DFT results

When a surface In atom (bonded to 5 O, and to S of the adsorbate; 0.8 Å below the adsorbate-free surface's top heavy atom; one of 2 alike) beside reacted H2S (split into SH (on In) and H (on O)) on bare bixbyite In2O3(111) (coverage 0.56 per nm²) is calculated with HSE06 ΔSCF on r2SCAN+rVV10 geometries (remark: its lab check passed, but had no case like this; its calibration, in a metal, may not carry over; other products may be lower), the In 3d5/2 BE (vs. E_vac of the adsorbate-free surface, one-point calibration to experiment) is 449.49 eV.
We ran r2SCAN ΔSCF on r2SCAN+rVV10 geometries on an In atom (in C2H6In; bonded to 2 C, and to 2 O of the surface) of the adsorbed product of the step O-H* + InMe3 → O-InMe2* + CH4 on GaAs(110) with one OH adsorbed at each top-layer Ga site and one H at each top-layer As site (coverage 0.74 per nm²) (remark: its lab check passed, but had no case like this; the surface is metastable, as it has a lower form; its calibration, in a metal, may not carry over; the product may have lower forms) and found that its In 3d5/2 BE (vs. E_vac of the adsorbate-free surface, one-point calibration to experiment) is 448.84 eV.
When an In atom (bonded to 3 I, and to 3 O of the surface) of intact adsorbed InI3 on hydroxylated α-Al2O3(0001), with 15.3 bridging OH per nm² (coverage 0.73 per nm²) is calculated with HSE06 ΔSCF on r2SCAN+rVV10 geometries (remark: its lab check passed, but had no case like this; its calibration, in a metal, may not carry over), the In 3d5/2 BE (vs. E_vac of the adsorbate-free surface, one-point calibration to experiment) is 449.19 eV.